compound, symmetry, case, theory, volume per atom [Å3/atom]
anti-CdI2-type Ti2O, -, -, GFN1-xTB (tight binding), 12.5
La4C4S3O, "Cm, monoclinic", -, GGA-PBEsol, 20.9
BIn3N3P, Amm2, -, AM05, 14.9
Sc4Cu3, "R-3m, rhombohedral", -, SevenNet-l3i5 (machine-learned potential), 19.3
chalcopyrite CdSiP2, -, at 1 GPa, r²SCAN, 21.0
Hg2SSe, "I-42d, tetragonal", -, MACE-MPA-0 (machine-learned potential), 29.0
Hg2SnGeP4, "I-4, tetragonal", -, WC, 23.7
TiVO4, "Pnc2, orthorhombic", -, HSE, 9.8